Calculated properties

Bi2OS2 in P4/nmm, ε_biax = +3% in the (110) plane / r²SCAN+D3(BJ) / V/N 22.7 Å3/atom